PBE+D3(BJ) predicts that KNa2AsO4 (I-42m) has a calculated band gap of 3.77 eV.

PBE gives Al2MoO6 (P42/mnm) a hole mass (harmonic mean over directions) of 1.816 m_e, a shear modulus (Hill average) of 122.6 GPa, a Young's modulus (Hill average) of 307.2 GPa, an elastic constant C11 of 287.0 GPa and an elastic constant C12 of 170.8 GPa.